Simulation summary

| crystal | space group | case | theory | result |
|---|---|---|---|---|
| tetragonal HfZr4N4 | I4/m | - | r2SCAN+rVV10 | elongation of the Wulff polyhedron 1; flatness of the equilibrium crystal shape 1.08; Wulff area fraction of the main facet family 53 %; weighted surface energy of the Wulff shape 2.00 J/m2; ΔEf (5 nm particle) -1.582 eV atom⁻¹; sphericity of the equilibrium crystal shape 0.85 |
| tetragonal Cu2InAlTe4 | I-4 | (110)-oriented surface | r2SCAN+rVV10 | surface energy σ 0.50 J/m2 |